Q: What does r2SCAN with spin–orbit coupling give for YMnCoSi<sub>2</sub> in I-4m2?
A: The Mn orbital magnetic moment (spin quantization axis along c) is 0.016 Bohr magnetons and the Mn orbital magnetic moment (spin quantization axis along a) is 0.021 Bohr magnetons.

Task: estimate the r2SCAN with hybrid band edges result for a-Nb<sub>0.7</sub>Ta<sub>0.3</sub>O<sub>2.5</sub>/ML WS<sub>2</sub> (remark: a learned potential made the glass; this method failed its lab check).
Answer: conduction band lineup (Nb<sub>0.7</sub>Ta<sub>0.3</sub>O<sub>2.5</sub> measured from WS<sub>2</sub>) -0.072 eV

Task: estimate the r2SCAN with spin–orbit coupling result for Mn<sub>2</sub>RuIr<sub>9</sub> in P4/mmm.
Answer: magneto-crystalline anisotropy energy density K<sub>MCA</sub> -7.07 MJ/m³ and magneto-crystalline anisotropy energy E<sub>MCA</sub> -3.7 meV per magnetic atom

Q: What does r²SCAN give for Hf<sub>2</sub>Pd<sub>3</sub>Au<sub>3</sub> in R32?
A: The principal EFG component V<sub>zz</sub> at the Hf site is 0.85 ×10²¹ V/m², the η<sub>Q</sub>(Hf) is 0.00, the absolute value of the nuclear quadrupole coupling constant of hafnium is 69.1 MHz and the highest zero-field quadrupole resonance frequency of the Hf nuclei is 14.8 MHz.

Q: What does r2SCAN+rVV10 give for the Fm-3m KBr(100)/P3<sub>1</sub>21 GeO<sub>2</sub>(10-11) interface?
A: The ideal work of separation is 0.21 J/m2, the smallest cross-interface atomic separation is 2.72 Å and the interface dipole barrier is -0.17 eV.

Q: What does r²SCAN give for Ba<sub>2</sub>MgZn<sub>4</sub>Ga<sub>3</sub> in P-4m2?
A: The absolute value of the nuclear quadrupole coupling constant of magnesium is 1.25 MHz and the highest zero-field quadrupole resonance frequency of the Mg nuclei is 0.375 MHz.

Task: estimate the r2SCAN with spin–orbit coupling result for Ti<sub>8</sub>CoAg<sub>3</sub> in P4/mmm.
Answer: Co orbital magnetic moment (spin quantization axis along a) 0.039 Bohr magnetons

Q: What does HSE06 with spin–orbit coupling give for ordered Mg<sub>0.2</sub>Hg<sub>0.8</sub>S in I-4m2?
A: The undoped electrical conductivity over relaxation time at 600 K is 0.00054 ×10¹⁸ per Ω m s and the undoped electrical conductivity over relaxation time at 900 K is 0.020 ×10¹⁸ per Ω m s.